Simulation summary

* Ca2GeO4 [Pnma]: r²SCANh (remark: without LO-TO splitting) ω_max(Γ) 767 cm-1
* TaO5P [Pnma]: HSE06 hybrid DFT (remark: without LO-TO splitting) ω_max(Γ) 1258 cm-1